Computed values

compound, system, method, remark, result
bimolecular gas-phase insertion step SiCl2 + HfCl4 → Hf(SiCl3)Cl3, -, PBE0-D3(BJ)//ωB97X-D3(BJ), the same calculation in ωB97M-V missed its lab check on transition metals' reaction enthalpies; the bond is only partly broken in the product, molar reaction enthalpy ΔrH at T = 298 K -53.1 kJ mol⁻¹
[Hf(CO3)(OH)2(H2O)3](aq), "pentagonal bipyramidal, singlet, ligand bound by 2 O; ligand, in any protonation state: carbonate", ωB97M-V/SMD//B3LYP-D4 with no outer waters, -, E_HOMO -10.246 eV; orbital energy of the possibly diffuse LUMO 0.534 eV; solvation energy from a continuum solvent model -319.9 kJ mol⁻¹; total dipole μ_tot 25.97 D
H_i in amorphous InGaZnO4 generated with a cooling rate of 270 K/ps, "total charge +1, hydroxyl with metal–O distances 2.02 Å (Ga), 2.07 Å (Zn), 2.23 Å (In), H lying 2.02 Å from the nearest other O", r²SCAN, a learned potential made the glass; this method's wavenumbers just missed their lab check, "ω(O-H), harmonic stretch 3576 cm-1; O–H bond distance 0.974 Å; Bader net charge on hydrogen 0.61 e"
clean TiN(100) surface after uptake of 5.6 Cl atoms/nm², "reaction Cl(g) → Cl(surface), in-plane supercell area: 0.71 nm2", rev-vdW-DF2//r2SCAN+rVV10, not checked against measurements, mean ΔE_rxn from zero up to this coverage -3.72 eV
intermediate in the aqueous cleavage of the Si-O bond of Si(NH2)(OH)2-OSiH3 (a cluster model of silicon oxynitride) by water, "3 further explicit waters, in pure water, associative path; at this point: adduct", B3LYP-D4/C-PCM, -, Si–O(leaving group) distance 1.728 Å
dissociative electron capture by C5F10O in the gas phase giving CF3CFC(O)CF3 + CF3⁻, parent molecule: perfluoro(3-methyl-2-butanone), PBE0-D3(BJ)//ωB97X-D3(BJ), not checked against measurements, 0 K thermochemical limit for the reaction 1.55 eV
amorphous indium gallium zinc oxide (In:Ga:Zn = 3:1:2 in atomic ratio) with interstitial oxygen, "site with a peroxo group for q = 0, binding Ga (1.86 Å) and In (2.27 Å) through one O, Zn (2.02 Å) and In (2.32 Å) through the other", HSE06 (relaxed in HSE06), "a learned potential made the glass; not checked against measurements, and a related check on crystals missed; one site in one model", effective two-electron correlation energy (U_eff) -0.92 eV
the reaction cyclo[CH2CH2CH2CH2CH]* → cyclo[CH2CH2CH2CHCH]* + H* on MnP-type RhSi(011), -, non-spin-polarized r2SCAN+rVV10//rev-vdW-DF2 in VASP, the same calculation in rev-vdW-DF2 missed its lab check; these minima needn't be the lowest, "Ea,fwd (from the adjacent pre-TS minimum) 1.198 eV; reverse activation barrier from the local minimum immediately after the transition state 0.294 eV"
CH3C(CH2)N on N-terminated ε-TaN(10-11), -, RPBE//rev-vdW-DF2, the same calculation in rev-vdW-DF2 missed its lab check, "ΔEf (vs. CH4(g), NH3(g), H2(g)) 2.21 eV"
"Zn-substituted rutile TiO2 (12-f.u. supercell, 1 Zn_Ti, 1 oxygen vacancy)", "lowest arrangement found, stress-free, space group Pm, the ideal rutile cell's axes a ≤ b, single domain at 0 K and fixed strain", GGA-PBEsol, "the same calculation in r2SCAN+rVV10 missed its lab check; the cell is polar, so this may be a frozen ferroelectric's response; undoped rutile TiO2 comes out much too soft", "c-axis relative permittivity between −1 and +1 MV/cm 258; P_ind (1 MV/cm, c axis, stiffer polarity) 15.88 μC/cm²; charged energy density at 1 MV/cm along c, in the less polarisable sense 5.86 J/cm³; electric polarisation induced by a 1 MV/cm field in the more polarisable sense of the c axis 29.70 μC/cm²; Wst at 1 MV/cm (field along the softer of ±c) 10.91 J/cm³"
a-HfO2 with an OH site density of 6.7 sites/nm², "reaction O-[C4H12NSi]* + Hf(NEtMe)4 → O-Hf(NEtMe)3* + [C4H12NSi]NEtMe (Hf(NEtMe)4 = tetrakis(ethylmethylamido)hafnium) at a full inhibitor layer of bis(dimethylamino)dimethylsilane (bound by SiMe2(NMe2)2 + H* → SiC4H12N* + C2H7N; 1.7 per nm²), less one molecule per cell,, 1.19 nm² periodic slab model", ωB97M-V//r2SCAN+rVV10, not checked against measurements; one patch of a glass that a learned potential made, energy of the adsorbed products relative to the separated reactants -0.72 eV; energy of the separated products relative to the separated reactants -0.28 eV
clean Si(001)-(2×1) surface with Sb as the topmost atomic layer, "reaction Te (adatom) + Sb (top layer) → Te (top layer) + Sb (adatom) (incorporation of an adatom), 2.36 nm² simulation cell", r2SCAN+rVV10, -, average distance from the Te adatom to its bonded host neighbors 2.78 Å; avg. Te-host bond distance (top-layer site) 2.64 Å